Within HSE06 on r2SCAN geometries, As dopant on the Si lattice site at the Shockley partial with 90° between its line and Burgers vector in elemental silicon (Si) (Fd-3m) (Burgers vector 1/6⟨112⟩, line along ⟨110⟩, glide plane (111), core structure: glide set, with the double-period reconstruction, one defect per 15.4 Å of line) (remark: the same calculation in r2SCAN missed its lab check) is found to have a binding energy to the dislocation (positive = attractive) at a Fermi level 0.09 eV above the VBM of 0.15 eV and a binding energy to the dislocation (positive = attractive) at a Fermi level 0.97 eV above the VBM of 0.15 eV.

Within r2SCAN+rVV10, the clean m-HfO2(-111) surface with an adsorbed Sb_6 cluster (lowest flat-lying form) (remark: the flat form isn't level) is found to have a shortest Sb-Sb internuclear distance in the cluster of 2.77 Å, a d_min(O_surf) of 2.03 Å, a total Bader charge of the cluster of 0.34 e, a net Hirshfeld spin moment of the cluster of 0.0 μB and a cluster/support interaction energy with the isolated cluster kept at its adsorbed geometry (positive for attraction) of 4.10 eV.

Within r2SCAN meta-GGA, an In atom (with a share of the trapped electrons; neighbours O at 2.13, 2.14, 2.14 and 2.21 Å; nearest metal Zn at 2.66 Å; 2.18 Å from the defect) at an O vacancy (charge 0; the missing O was bonded to 1 In and 3 Zn; nearest metals Zn at 1.6 Å, Zn at 1.7 Å, In at 2.2 Å, Zn at 2.6 Å and Zn at 3.1 Å) in amorphous ternary oxide containing indium and zinc in a mole ratio of 1 to 5 (remark: such values missed their lab check, which had only other elements; a learned potential made the glass; the sign means little, as η is near 1) is found to have a ¹¹⁵In C_Q of 134 MHz and a quadrupolar asymmetry of 0.93.

The reaction Sn* + 4 F* + 2 HCOOH(g) → Sn vacancy + SnF2(HCOO)2(g) + 2 HF(g) at a top Sn atom (originally bonded to 5 O and 1 F) on fluorinated rutile SnO2(110) (9.3 F/nm²) (1.29 nm² cell) was studied in rev-vdW-DF2//r2SCAN+rVV10 (remark: r2SCAN+rVV10 missed its lab check on which materials etch; sensitive to the slab's thickness), where its net reaction energy per atom removed equals 4.24 eV.

Within r2SCAN+rVV10, NEt3 adsorbed on hydroxylated monoclinic ZrO2(-111), with 4.5 bridging OH per nm² (coverage 0.75 per nm², intact) is found to have a shortest N-Zr bond length between adsorbate and surface of 2.81 Å, a largest adsorption-induced change in C-N bond length of 0.020 Å, a largest adsorption-induced change in C-H bond length of -0.016 Å and a maximum change in C–C bond length upon adsorption of -0.010 Å.

Within PBEsol + Boltzmann transport with a constant relaxation time, TiAl3-type TaNi3 (r2SCAN structure) (remark: the same calculation in r2SCAN missed its lab check on Hall coefficients for a constant mean free path) is found to have an ordinary Hall coefficient R0 at 295 K in a weak field parallel to a (negative for electron-like carriers) of 1.41 ×10⁻¹⁰ m³/C, an ordinary Hall coefficient R0 in the low-field limit (T = 295 K, H ∥ c, negative for electrons) of 3.14 ×10⁻¹⁰ m³/C and a direction-averaged initial slope dρ_H/dB of the ordinary Hall resistivity at 295 K (negative if electron-like) of 1.99 ×10⁻¹⁰ m³/C.

Within scalar-relativistic PBE0, an isolated neutral Lu–Os atom pair (lowest electronic state found, classical scattering by the repulsive part of the potential, by centre-of-mass energy) (remark: not checked against measurements) is found to have a MTCS at 100 eV of 4.93 Å², a MTCS at 300 eV of 3.40 Å², a MTCS at 1000 eV of 2.10 Å² and a MTCS at 3000 eV of 1.25 Å².

Within PBE0-D3(BJ)//ωB97X-D3(BJ), gaseous CH2I2 (name: diiodomethane) is found to have a vertical IP of 9.04 eV.

Within RPBE//rev-vdW-DF2, Co(CH2CHCH2)(CO)2(ads) on (Co,Si)-terminated CoSi(100) with CO(ads) already present at 3.8 nm⁻² (1.56 nm² cell) (remark: the same calculation in rev-vdW-DF2 missed its lab check on clean surfaces; an adsorbed state may be short-lived) is found to have a ΔE_form (ref. Co(s), CH4(g), H2O(g), H2(g)) of 6.42 eV.

Within PBE0-D3(BJ)//ωB97X-D3(BJ), gaseous n-C3F7OCH3 (name: heptafluoropropyl methyl ether) (remark: not checked against measurements) is found to have an adiabatic IE to a weakly bound cationic complex of fragments of 10.79 eV, an AEA to a weakly bound anionic complex of fragments of 0.75 eV and an anion VDE (anion is a weakly bound complex of fragments) of 4.98 eV.

Within RPBE//PBE0-D3(BJ), the gas-phase reaction SiF(CH3)3 → Si(CH2)(CH3)2 + HF (remark: the same calculation in ωB97M-V missed its lab check on main-group barriers; the saddle lies below the separated products) is found to have a ΔH‡ at 298 K for one step of 307.5 kJ/mol.

gaseous GaMe2(iBu) (name: isobutyldimethylgallium) was studied in r2SCAN-D4//ωB97X-D3(BJ) (remark: this method's mean absolute error is over its lab check's limit), where its vertical IP equals 8.59 eV.

the gas-phase dissociative electron attachment e⁻ + Ru(chd)(CO)3 → Ru(CO)3⁻ + chd (chd: 1,3-cyclohexadiene) was studied in ωB97M-V//ωB97X-D3(BJ) (remark: not checked against measurements), where its 0 K thermochemical threshold energy equals 1.20 eV.

B_Te in alpha-tellurium(IV) oxide was studied in DD-RSH-CAM (remark: the host's gap may be too wide), where its (+/−) transition level above the valence band equals 1.18 eV and its (+/−) transition level below the conduction band equals 3.75 eV.

Ruddlesden-Popper-type Sr2HfO4 ((001) film at +2% biaxial strain, space group P42/ncm, the ideal Ruddlesden-Popper cell's axes a ≤ b) was studied in DFT (PBEsol) (remark: not checked against measurements), where its unit-cell edge length a equals 4.193 Å, its b-axis length equals 4.193 Å, its length of lattice vector c equals 12.258 Å, its volume per formula unit equals 107.76 Å3 and its average cation–anion–cation bond angle between linked octahedra equals 170.2 degrees.

Within rev-vdW-DF2//PBE0-D3(BJ), the gas-phase reaction SiI3CH3 → CH3 + SiI3 (remark: not checked against measurements) is found to have a ΔH_rxn at 298 K of 326.8 kJ/mol.

The (V_Al–V_N) defect complex in wurtzite aluminium nitride (P63mc) (charge +3, spin 3/2, about Cs symmetry, nucleus: Al with 4 N at 1.87 to 1.89 Å, 1.89 Å from the atom with the most spin, mean of 2 alike, the higher in isotropic coupling's size of 2 such) was studied in DD-PBE0 on HSE06 geometries (remark: a state with opposed spins is lower; the ground state is unsure), where its e²qQ/h of ²⁷Al equals 4.16 MHz and its Voronoi atomic spin population ρ equals 0.000 electrons.

Within rev-vdW-DF2//r2SCAN+rVV10, the reaction OH* + CF3COOH → O2CCF3* + H2O (surface group's replacement) on OH-terminated anatase TiO2(001) with 4.7 terminal OH groups per nm² (1.28 nm² cell) (remark: not checked against measurements) is found to have an E_ads before reaction (negative = bound) of -0.83 eV, a reaction energy with both reactants and products at infinite separation of 0.06 eV, a reaction energy from separated reactants to separated products, best site found of -0.04 eV, a reaction energy from separated reactants to adsorbed products, before desorption of -0.60 eV and an energy of desorption of the gaseous product of 0.66 eV.

the reaction Mo(NH)Br3* → Mo(HBr)NBr2* on Mo/N-terminated β-Mo2N(001) was studied in RPBE//rev-vdW-DF2 (remark: this method puts whole depositions too far uphill; the program warned about an electronic state; a bond is so stretched that an adsorbate may be little more than its pieces), where its ΔEr (each adsorbed species calculated separately) equals 1.95 eV.

the dissociation of adsorbed Al(CH3)Cl into adsorbed Al(CH3) and Cl on Co(0001) was studied in optB88-vdW//rev-vdW-DF2 (remark: the same calculation in rev-vdW-DF2 missed its lab check), where its intrinsic activation energy of the surface step, from the adsorbed reactant equals 0.03 eV.

Within DFT (PBEsol), germanium-doped tetragonal-phase Hf0.5Zr0.5O2 (P42/nmc), doping level 6.25% of cation sites (clamped to the polar phase's (001) plane at 0% biaxial strain, in its own lowest orientation, one quasi-random Hf15Zr15Ge2O64 cell) (remark: the same calculation in r2SCAN+rVV10 missed its lab check; the tetragonal cell is distorted, and is tetragonal only on average; functionals disagree widely) is found to have an average clamped static dielectric constant of 37.9, an out-of-plane static dielectric constant (constant strain, c axis in plane) of 44.2, a lowest principal static dielectric constant at constant strain of 19.6, a middle principal static relative permittivity at fixed strain of 37.9 and a maximum principal static dielectric constant, strain-clamped of 56.2.

An O vacancy (charge +1; the missing O was bonded to 3 In and 1 Zn; nearest metals In at 1.9 Å, Zn at 2.2 Å, In at 2.5 Å, In at 2.8 Å and In at 2.9 Å) in InGaZnO4 in a low-density amorphous state at 5.53 g/cm³ was studied in HSE06 hybrid DFT (remark: not checked against measurements; a learned potential made the glass), where its ΔE vs. the mean of the q+1 and q−1 charge states (state q never stable if ΔE > 0) equals 0.57 eV.

Within scalar-relativistic MP2, an isolated neutral He–Hf atom pair (lowest electronic state found, classical scattering by the repulsive part of the potential, by centre-of-mass energy) (remark: not checked against measurements) is found to have a MTCS at 100 eV of 1.71 Å², a MTCS at 300 eV of 0.883 Å², a MTCS at 1000 eV of 0.380 Å² and a MTCS at 3000 eV of 0.154 Å².

a rutile cell of 8 TiO2 formula units with 2 Ti replaced with In and 2 H inserted interstitially (lowest arrangement found, stress-free, space group Ima2, the ideal rutile cell's axes a ≤ b, single domain at 0 K and fixed strain) was studied in DFT (PBEsol) (remark: the same calculation in r2SCAN+rVV10 missed its lab check; undoped rutile TiO2 comes out much too soft), where its effective dielectric constant along the c axis over a ±1 MV/cm field range equals 46.0, its induced polarisation along the c axis at 1 MV/cm equals 3.98 μC/cm² and its energy storage density at 1 MV/cm along c equals 1.98 J/cm³.